1. Mg3SeS2 (P-3m1): r²SCAN electron effective mass m* 0.35 m₀